Calculations on a ZnTe(100)/MgGeAs2(001) junction with r2SCAN+rVV10 with dielectric-dependent hybrid r2SCAN band edges (remark: not checked against measurements) yield a VBO (ZnTe relative to MgGeAs2) of 0.31 eV and a CBO (ZnTe relative to MgGeAs2) of 0.92 eV.